ordered LaAl₀.₇₅Ga₀.₂₅O₃ in P1̄, triclinic by GGA-PBEsol => calculated band gap 4.0 eV